Calculations on the band of the twist of NH2 bonded to Hf and Si (the lower in wavenumber of 2 such; one mode per cell) at the reacting site after the step N-HfCl(NH2)2* + NH3 → N-Hf(NH2)3* + HCl (earlier: HfCl4 binds at N-H and loses Cl as HCl, then NH3 replaces the grafted group's Cl with NH2, releasing HCl (twice)) on β-Si3N4(0001) surface terminated with 6.0 NH2 and 6.0 NH per nm² (in-plane cell area of 1.5 nm²) with r²SCAN+rVV10 (remark: the product may have lower forms) yield a share of the named motion in the band of 49 %.
With r²SCAN+rVV10, we obtain for the band of the rock of CH2 bonded to C and Ir (mixed with the rock of CH3 bonded to C; one mode per cell) at the reacting site after the step ZnEt2 → ZnEt* + Et* on bare Ir(111) (1.0 nm² cell) (remark: noisy force constants; the product may have lower forms) a share of the named motion in the band of 74 %.
With r²SCAN+rVV10, we obtain for the band of the bend of OH bonded to Ga and In (mixed with the bend of OH bonded to Ga; the lower in wavenumber of 2 such; one mode per cell) at the reacting site after the step O-AlCl2* + H2O → O-AlCl(OH)* + HCl (earlier: AlCl3 monomer binds at O-H and loses Cl as HCl) on amorphous InGaZnO4 surface with 6.9 OH groups per nm² (in-plane cell area of 1.2 nm²) (remark: one small patch, and a learned potential made the glass; noisy force constants; the product may have lower forms) a share of the named motion in the band of 68 %.
With r²SCAN+rVV10, we obtain for the band of the antisymmetric Si-C stretch of CH3 bonded to Si (mixed with the rock of CH3 bonded to Si; one mode per cell) at the reacting site before the step O-SiMe3* + GaMe3 → O-GaMe2* + SiMe4 (earlier: SiMe3(NMe2) binds at O-H and loses NMe2 as HNMe2) on Q³ α-cristobalite SiO2(101) surface (4.9 SiOH nm⁻²) (in-plane cell area of 1.6 nm²) (remark: less sure, as it couples to atoms that were held) a share of the named motion in the band of 43 %.
Calculations on the band of the bend of CH bonded to two C (mixed with the skeletal bend at C bonded to two C and Si; the 8th highest in wavenumber of 9 such; one mode per cell) at the reacting site after the step Si-H* + SiPh(OMe)3 → Si-SiPh(OMe)2* + MeOH on Si(100)-(2×1):H with one H bonded to each Si of every dimer (in-plane cell area of 1.2 nm²) with r²SCAN+rVV10 (remark: the product may have lower forms) yield a share of the named motion in the band of 38 %.
Calculations on the band of the bend of CH bonded to two C and Ru (the 4th highest in wavenumber of 4 such; 6 modes per cell) at the reacting site after the step O-H* + Ru(EtCp)(dmpd) → O-Ru(EtCp)* + Hdmpd (dmpd = 2,4-dimethylpentadienyl) on hydroxylated monoclinic HfO2(-111) slab carrying 2.3 bridging and 2.3 terminal OH groups per square nanometer (in-plane cell area of 1.3 nm²) with r²SCAN+rVV10 (remark: the product may have lower forms) yield a share of the named motion in the band of 76 %.
With r²SCAN+rVV10, we obtain for the band of the umbrella of CH3 bonded to two Mo and Pt (mixed with the umbrella of CH3 bonded to Pt; 2 modes per cell) at the reacting site after the step Pt(MeCp)Me3 → Pt(MeCp)Me2* + Me* on bare Mo(110) (1.1 nm² cell) (remark: other bonds also changed, which the equation doesn't show; the product may have lower forms) a share of the named motion in the band of 52 %.